Computed values

According to r2SCAN ΔSCF, the (P_Si + Si_Hf) complex in zircon-type hafnium orthosilicate (charge -1, atom: O with 1 P at 1.50 Å and 1 Hf at 2.19 Å, 1.5 Å from the defect) (remark: such values missed their lab check) has an O 1s core-level shift relative to the perfect crystal of -0.22 eV, an initial-state component of the oxygen 1s XPS chemical shift, referenced to the defect-free host of -0.40 eV and a screening contribution to the O 1s binding-energy shift with respect to the pristine crystal of 0.18 eV.
According to r2SCAN ΔSCF on r2SCAN+rVV10 geometries, an O atom (in CH3O; bonded to C, and to 2 Zn of the surface) of the adsorbed product of the step MeOH → OMe* + H* (MeOH dissociates at a bond to H) on bare wurtzite ZnO(10-10) (coverage 0.75 per nm²) (remark: not checked against measurements; the product may have lower forms) has a ΔBE(O 1s) vs. O bonded to H and C in MeOH(g) of -3.08 eV, an initial-state part of the O 1s shift (relative to O bonded to H and C in gaseous MeOH) of -0.16 eV and a final-state (screening) part of the O 1s shift (relative to O bonded to H and C in gaseous MeOH) of -2.92 eV.
According to HSE06 ΔSCF on r2SCAN geometries, an O atom (neighbours Ga at 1.90 Å (which has 4 O), Zn at 2.06 Å (4 O), In at 2.10 Å (4 O), In at 2.29 Å (5 O); 2.2 Å from the defect) at an O vacancy (charge +2; the missing O was bonded to 2 In, 1 Ga and 1 Zn; nearest metals In at 2.1 Å, Zn at 2.3 Å, Ga at 2.5 Å, In at 2.7 Å and In at 3.4 Å) in amorphous In-Ga-Zn-O (In:Ga:Zn = 4:2:3) (remark: not checked against measurements; a learned potential made the glass; without the cell's charged background, about 0.2 eV higher per unit of positive charge) has a core-electron binding energy shift ΔCEBE of O 1s from the O mean in the defect-free film of 0.88 eV.
According to r2SCAN ΔSCF, an O atom (of a hydroxyl; neighbours Ga at 1.82 Å (which has 4 O), In at 2.20 Å (4 O); H at 0.979 Å; 0.98 Å from the defect) at interstitial H (charge -1; as a hydroxyl; nearest metals Ga at 2.4 Å, In at 2.8 Å, In at 3.0 Å, In at 3.2 Å and Ga at 3.2 Å) in amorphous In-Ga-Zn-O (In:Ga:Zn = 3:2:1) (remark: a learned potential made the glass; it may ionize in a larger cell; metals trap two of the electrons, and in HSE06 such forms are almost never as stable as charge +1; includes a lasting rearrangement of the glass; without the cell's charged background, about 0.2 eV higher per unit of positive charge) has a core-electron binding energy shift ΔCEBE of O 1s from the O mean in the defect-free film of 0.95 eV.
According to r2SCAN ΔSCF, an O atom (neighbours Zn at 1.92 Å (which has 4 O), Ga at 1.96 Å (5 O), Zn at 2.05 Å (4 O), Zn at 2.11 Å (4 O)) in amorphous Ga-Zn oxide (Ga:Zn = 1:5) (defect-free, quenched sample 6) (remark: not checked against measurements; a learned potential made the glass) has a core-electron binding energy shift ΔCEBE of O 1s from the O mean in the defect-free film of 0.07 eV.
According to LAK ΔSCF on r2SCAN geometries, an O atom (neighbours In at 2.10 Å (which has 6 O), In at 2.18 Å (6 O), In at 2.20 Å (4 O), In at 2.22 Å (6 O); 2.53 Å from the defect) at interstitial H (charge -1; as H on metal; nearest metals In at 1.8 Å, In at 2.3 Å, Ga at 2.5 Å, In at 3.2 Å and Ga at 3.5 Å) in amorphous In-Ga-O with In:Ga = 2:1 (remark: not checked against measurements; a learned potential made the glass; usually not the lowest form at this charge; without the cell's charged background, about 0.2 eV higher per unit of positive charge) has a core-electron binding energy shift ΔCEBE of O 1s from the O mean in the defect-free film of -0.69 eV.
According to r2SCAN ΔSCF on HSE06 geometries, an O atom (bonded to 2 Si at 1.55 to 1.68 Å with an angle of 146°; 2.4 Å from the defect's centre; 6.4 Å into the amorphous SiO2 from the other interface) at an O vacancy (charge +2; 5.9 Å into the amorphous SiO2 from the interface) in a stack of bilayer of a-Al₂O₃ on top of a-SiO₂ (remark: atoms' shifts narrowly missed their lab check; one small model of the interface; a final state kept from drawing electrons into an empty level; includes this model's interface dipole) has an O 1s BE shift (reference: mean peak position inside the amorphous Al₂O₃, defect absent) of 3.95 eV.
At the r2SCAN ΔSCF on HSE06 geometries level, an O atom (bonded to 1 H at 0.97 Å, 2 Zn at 1.96 to 2.05 Å and 1 Ga at 2.09 Å; bonded to the added H; 1.1 Å into the amorphous InGaZnO4 from the interface) at interstitial H (charge +1; 1.0 Å into the amorphous InGaZnO4 from the interface) in a stack of bilayer of a-HfO₂ on top of a-InGaZnO₄ (remark: atoms' shifts narrowly missed their lab check; one small model of the interface) shows an O 1s BE shift (reference: mean peak position inside the amorphous InGaZnO₄, defect absent) of 1.92 eV.
According to r2SCAN ΔSCF on r2SCAN+rVV10 geometries, an O atom (in C2H3O2; bonded to C, and to Ga of the surface; one of 2 alike) of the adsorbed product of the step OH* + AcOH → OAc* + H2O on β-phase Ga₂O₃ (010) facet with a hydroxyl layer of 5.8 terminally bound and 5.8 bridge-bonded OH per nm² (surface coverage 0.73 nm⁻²) (remark: not checked against measurements; the product may have lower forms) has an O 1s BE shift (reference: O attached to C in AcOH vapor) of -1.14 eV, an initial-state contribution to the O 1s core-level shift relative to O bonded to C in gas-phase AcOH of 0.59 eV and a core-hole screening part of the O 1s CLS relative to O bonded to C in an isolated AcOH molecule of -1.73 eV.
At the LAK ΔSCF on r2SCAN geometries level, an O atom (neighbours Ga at 1.91 Å (which has 4 O), Zn at 2.06 Å (3 O), Ga at 2.08 Å (5 O), In at 2.16 Å (5 O); 2.48 Å from the defect) at interstitial H (charge -1; as H on metal; nearest metals Zn at 1.6 Å, Ga at 1.8 Å, Ga at 2.4 Å, Ga at 2.8 Å and Ga at 2.9 Å) in amorphous In-Ga-Zn-O (In:Ga:Zn = 1:4:1) (remark: not checked against measurements; a learned potential made the glass; usually not the lowest form at this charge; includes a lasting rearrangement of the glass; without the cell's charged background, about 0.2 eV higher per unit of positive charge) shows a core-electron binding energy shift ΔCEBE of O 1s from the O mean in the defect-free film of -0.03 eV.
According to HSE06 ΔSCF on r2SCAN geometries, an O atom (of a hydroxyl; neighbours Zn at 2.04 Å (which has 4 O), Zn at 2.16 Å (6 O), Zn at 2.19 Å (4 O); H at 0.964 Å; 0.96 Å from the defect) at interstitial H (charge -1; as a hydroxyl; nearest metals Zn at 2.5 Å, Zn at 2.7 Å, Zn at 2.8 Å, Zn at 2.8 Å and Ga at 3.0 Å) in amorphous In-Ga-Zn oxide (In:Ga:Zn = 1:1:4) (remark: a learned potential made the glass; metals trap two of the electrons, and in HSE06 such forms are almost never as stable as charge +1; without the cell's charged background, about 0.2 eV higher per unit of positive charge) has a core-electron binding energy shift ΔCEBE of O 1s from the O mean in the defect-free film of 0.86 eV.
According to HSE06 ΔSCF on r2SCAN geometries, an O atom (neighbours In at 2.20 Å (which has 4 O), In at 2.23 Å (6 O), In at 2.32 Å (5 O), In at 2.42 Å (5 O); 2.43 Å from the defect) at an O vacancy holding one H (charge +1; as H on metal; the missing O was bonded to 3 In; nearest metals In at 2.1 Å, In at 2.2 Å, In at 2.3 Å, In at 3.1 Å and In at 3.2 Å) in am-In₂O₃ (remark: not checked against measurements; a learned potential made the glass; without the cell's charged background, about 0.2 eV higher per unit of positive charge) has a core-electron binding energy shift ΔCEBE of O 1s from the O mean in the defect-free film of -0.37 eV.
According to HSE06 ΔSCF, an O atom (bonded to 3 Al at 1.72 to 2.02 Å; 2.4 Å from the defect's centre; 2.3 Å into the amorphous Al2O3 from the interface) at an O vacancy (charge 0; 3.8 Å into the amorphous Al2O3 from the interface) in a stack of Al2O3 on Si(001) (remark: atoms' shifts narrowly missed their lab check; one small model of the interface; includes a wider rearrangement of the stack) has an O 1s BE shift (reference: mean peak position inside the amorphous Al₂O₃, defect absent) of -0.99 eV.
At the PBEsol ΔSCF on HSE06 geometries level, an O atom (bonded to 3 Al at 1.76 to 1.90 Å; 3.4 Å from the defect's centre; 3.4 Å into the amorphous Al2O3 from the interface) at an O vacancy (charge 0; 2.1 Å into the amorphous Al2O3 from the interface) in a stack of bilayer of a-Al₂O₃ on top of a-In₃GaZn₂O₈ (remark: atoms' shifts narrowly missed their lab check; one small model of the interface) shows an O 1s core-level shift (CLS) referenced to the same atom in the defect-free cell of -0.02 eV, an O 1s core-level shift in the initial-state approximation, with respect to the same atom in the absence of the defect of 0.03 eV and a core-hole screening contribution to the O 1s shift with respect to the same atom in the absence of the defect of -0.05 eV.
At the r2SCAN ΔSCF on HSE06 geometries level, an O atom (bonded to 1 H at 1.00 Å, 1 Ga at 1.84 Å and 1 Zn at 2.02 Å; bonded to the added H; 0.7 Å into the amorphous InGa3Zn2O8 from the interface) at N on O's site with added H (charge +4; spin moment 2 μB; 0.4 Å into the amorphous InGa3Zn2O8 from the interface) in a stack of bilayer of a-Al₂O₃ on top of a-InGa₃Zn₂O₈ (remark: atoms' shifts narrowly missed their lab check; one small model of the interface; the mean of any spin-split line; includes a wider rearrangement of the stack; an unsure alignment) shows an O 1s core-level shift (CLS) referenced to the same atom in the defect-free cell of 1.98 eV.
According to HSE06 ΔSCF on r2SCAN geometries, an O atom (neighbours Ga at 1.81 Å (which has 4 O), Ga at 1.89 Å (5 O), Ga at 2.03 Å (5 O); 2.26 Å from the defect) at an O vacancy (charge +2; the missing O was bonded to 3 Ga; nearest metals Ga at 2.2 Å, Ga at 2.5 Å, Ga at 2.6 Å, Ga at 3.1 Å and Zn at 3.1 Å) in amorphous Ga-Zn-O with Ga:Zn = 5:1 (remark: not checked against measurements; a learned potential made the glass; without the cell's charged background, about 0.2 eV higher per unit of positive charge) has a core-electron binding energy shift ΔCEBE of O 1s from the O mean in the defect-free film of 0.48 eV.
At the HSE06 ΔSCF on r2SCAN geometries level, an O atom (neighbours In at 2.13 Å (which has 5 O), In at 2.14 Å (5 O), In at 2.29 Å (5 O), In at 2.29 Å (5 O); 2.79 Å from the defect) at an O vacancy (charge +2; the missing O was bonded to 3 In and 1 Zn; nearest metals In at 2.0 Å, Zn at 2.2 Å, In at 2.2 Å, In at 2.9 Å and Zn at 3.1 Å) in amorphous In-Ga-Zn-O (In:Ga:Zn = 10:1:1) (remark: not checked against measurements; a learned potential made the glass; includes a lasting rearrangement of the glass; without the cell's charged background, about 0.2 eV higher per unit of positive charge) shows a core-electron binding energy shift ΔCEBE of O 1s from the O mean in the defect-free film of 0.68 eV.
According to r2SCAN ΔSCF on r2SCAN+rVV10 geometries, an O atom (bonded to C, and to 2 Co of the surface) of intact adsorbed tBuCOOH on adsorbate-free Co (0001) facet (surface coverage 1.19 nm⁻²) (remark: not checked against measurements) has a core-level O 1s binding-energy shift (relative to O bonded to C in gaseous tBuCOOH, after adding the adsorbate-free surface's work function) of -0.21 eV, an initial-state part of the O 1s shift (relative to O bonded to C in gaseous tBuCOOH, after adding the adsorbate-free surface's work function) of 3.03 eV and a final-state (screening) part of the O 1s shift (relative to O bonded to C in gaseous tBuCOOH, after adding the adsorbate-free surface's work function) of -3.24 eV.
At the r2SCAN ΔSCF on HSE06 geometries level, an O atom (bonded to 1 Si at 1.63 Å and 1 Hf at 2.08 Å with an angle of 131°; 2.0 Å from the defect's centre; 0.9 Å into the amorphous HfO2 from the interface) at a Si vacancy (charge 0; 0.4 Å into the Si from the interface) in a stack of HfO2 on Si(001) (remark: atoms' shifts narrowly missed their lab check; one small model of the interface) shows an O 1s core-level shift (CLS) referenced to the same atom in the defect-free cell of -1.58 eV.
At the r2SCAN ΔSCF level, the (Al_Hf + Ca_Hf) complex in monoclinic hafnium dioxide (charge -3, atom: O with 1 Al at 1.82 Å, 1 Hf at 2.01 Å and 1 Ca at 2.31 Å, 1.8 Å from the defect) (remark: such values missed their lab check) shows an O 1s core-level shift relative to the same site in the perfect crystal of -1.43 eV, a ΔE_B(O 1s) relative to the perfect-crystal O site average of -1.67 eV, an O 1s initial-state CLS vs. the equivalent site in defect-free bulk of -1.60 eV and a core-hole screening component of the oxygen 1s XPS chemical shift vs. the same crystallographic site in the defect-free crystal of 0.17 eV.
According to r2SCAN ΔSCF, Si on Y's site next to Zr on Y's site in cubic Y2O3 (space group Ia-3) (charge 0, on the Y site with 6 O at 2.25 to 2.33 Å, atom: O with 1 Zr at 2.06 Å and 2 Y at 2.18 to 2.20 Å, 2.1 Å from the defect) (remark: such values missed their lab check) has an O 1s core-level shift relative to the perfect crystal of -0.34 eV, an initial-state component of the oxygen 1s XPS chemical shift, referenced to the defect-free host of -0.30 eV and a screening contribution to the O 1s binding-energy shift with respect to the pristine crystal of -0.04 eV.
At the HSE06 ΔSCF on r2SCAN geometries level, an O atom (neighbours Ga at 1.89 Å (which has 4 O), Zn at 1.96 Å (4 O), Zn at 2.07 Å (4 O), In at 2.38 Å (3 O); 3.18 Å from the defect) at an O vacancy (charge 0; the missing O was bonded to 2 In and 2 Zn; nearest metals In at 1.6 Å, Zn at 1.8 Å, In at 2.3 Å, Zn at 2.5 Å and Zn at 3.4 Å) in amorphous In-Ga-Zn-O (In:Ga:Zn = 2:1:3) (remark: not checked against measurements; a learned potential made the glass) shows a core-electron binding energy shift ΔCEBE of O 1s from the O mean in the defect-free film of -0.04 eV.
According to r2SCAN ΔSCF on HSE06 geometries, an O atom (bonded to 2 Si at 1.61 to 1.62 Å with an angle of 138°; 2.0 Å from the defect's centre; 3.5 Å into the amorphous SiO2 from the interface) at a Si dangling bond (backed by three O) with added F (charge 0; 2.6 Å into the amorphous SiO2 from the interface) in a stack of SiO₂ film on the Si(001) substrate in model 4 (remark: atoms' shifts narrowly missed their lab check; one small model of the interface) has an O 1s BE shift (reference: mean peak position inside the amorphous SiO₂, defect absent) of -0.05 eV.
According to r2SCAN ΔSCF on HSE06 geometries, an O atom (bonded to 4 La at 2.35 to 2.54 Å; 2.4 Å from the defect's centre; 3.1 Å into the amorphous La2O3 from the interface) at an O vacancy (charge +2; 3.5 Å into the amorphous La2O3 from the interface) in a stack of amorphous La2O3 on amorphous HfO2 (remark: atoms' shifts narrowly missed their lab check; one small model of the interface; includes a wider rearrangement of the stack) has an O 1s core-level shift (CLS) referenced to the same atom in the defect-free cell of 0.10 eV.
According to PBEsol ΔSCF on r2SCAN+rVV10 geometries, a surface O atom (bonded to H and 2 La, and to Al of the adsorbate; donating an H bond to O; 0.1 Å above the adsorbate-free surface's top heavy atom) beside the adsorbed product of the step O-AlMe2* + H2O → O-AlMe(OH)* + CH4 (earlier: AlMe3 monomer binds at O-H and loses Me as CH4) on La₂O₃(0001) (hexagonal, hydroxylated, 10.0 OH/nm²) (surface coverage 0.83 nm⁻²) (remark: its lab check passed, but had no case like this; one of several forms of this termination; the surface is metastable, as it has a lower form; the substrate's O line converged slowly; the product may have lower forms; a little less sure, as it converged slowly) has an O 1s core-level shift with respect to the substrate line of 2.92 eV.
According to r2SCAN ΔSCF, an O atom (neighbours Zn at 1.93 Å (which has 4 O), Zn at 1.94 Å (4 O), Zn at 1.94 Å (4 O), In at 2.26 Å (6 O)) in amorphous In-Zn-O with In:Zn = 1:3 (sample 5, generated by quenching, no defect introduced) (remark: not checked against measurements; a learned potential made the glass) has a core-electron binding energy shift ΔCEBE of O 1s from the O mean in the defect-free film of -0.18 eV.
At the PBEsol ΔSCF on r2SCAN+rVV10 geometries level, an O atom (bonded to C and Hf, and to Ru of the surface; one of 3 alike) of intact adsorbed Hf(OtBu)4 on adsorbate-free Ru (0001) facet (surface coverage 0.63 nm⁻²) (remark: not checked against measurements) shows a core-level O 1s binding-energy shift (relative to O bonded to C and Hf in gaseous Hf(OtBu)4, after adding the adsorbate-free surface's work function) of -0.16 eV.
At the LAK ΔSCF on r2SCAN geometries level, an O atom (neighbours In at 2.10 Å (which has 5 O), In at 2.16 Å (5 O), In at 2.20 Å (5 O), In at 2.62 Å (6 O); 2.66 Å from the defect) at an O vacancy holding one H (charge +1; as H on metal; the missing O was bonded to 2 In and 2 Zn; nearest metals Zn at 2.0 Å, In at 2.1 Å, Zn at 2.1 Å, In at 2.5 Å and Zn at 2.9 Å) in amorphous In-Zn-O with In:Zn = 1:2 (remark: not checked against measurements; a learned potential made the glass; without the cell's charged background, about 0.2 eV higher per unit of positive charge) shows a core-electron binding energy shift ΔCEBE of O 1s from the O mean in the defect-free film of -0.04 eV.
According to r2SCAN ΔSCF, an O atom (bonded to 3 Hf at 2.03 to 2.08 Å; 0.2 Å from the defect's centre; 4.2 Å into the monoclinic HfO2(010) from the electrode's outer plane) at an O vacancy (4.1 Å into the monoclinic HfO2(010) from the electrode's outer plane) in a stack of TiN(001)/m-HfO₂(010)/TiN(001) stack with 7.5 extra O atoms per nm² (remark: atoms' shifts narrowly missed their lab check; one small model of the interface; includes a wider rearrangement of the stack; atoms move off their sites; the defect has rebonded away from its first site; a lower structure may be missing) has an O 1s core-level shift (CLS) referenced to the same atom in the defect-free cell of 0.83 eV.
According to RPBE ΔSCF on r2SCAN+rVV10 geometries, an O atom (bonded to C, and to Al of the surface; one of 2 alike) of intact adsorbed CO2 on bare Al(111) (coverage 0.91 per nm²) (remark: not checked against measurements; at best metastable, as a reacted form is lower) has a ΔBE(O 1s) vs. O bonded to C in CO₂(g) (adsorbate-free surface work function Φ added) of -6.21 eV.
According to PBEsol ΔSCF on r2SCAN+rVV10 geometries, an O atom (in C11H20O2; bonded to C, and to Si of the surface; accepting an H bond from O) of reacted 2,2,6,6-tetramethyl-3,5-heptanedione (enol) (inserted into a surface Si-N bond) on amorphous Si₃N₄ surface with 4.3 NH₂ and 4.3 NH groups per nm² (surface coverage 0.43 nm⁻²) (remark: not checked against measurements; one small patch, and a learned potential made the glass; the surface is metastable, as it has a lower form; other products may be lower) has a core-level O 1s binding-energy shift (relative to O bonded to C in gaseous Hthd) of -1.32 eV.
At the r2SCAN ΔSCF on r2SCAN+rVV10 geometries level, an O atom (bonded to C and Si; accepting an H bond from O) of intact adsorbed SiPh(OMe)3 on non-crystalline Al₂O₃ carrying 7.2 OH per nm² of surface (surface coverage 0.45 nm⁻²) (remark: not checked against measurements; one small patch, and a learned potential made the glass; the surface is metastable, as it has a lower form) shows a core-level O 1s binding-energy shift (relative to O bonded to C and Si in gaseous SiPh(OMe)3) of 0.42 eV, an initial-state part of the O 1s shift (relative to O bonded to C and Si in gaseous SiPh(OMe)3) of 1.32 eV and a final-state (screening) part of the O 1s shift (relative to O bonded to C and Si in gaseous SiPh(OMe)3) of -0.90 eV.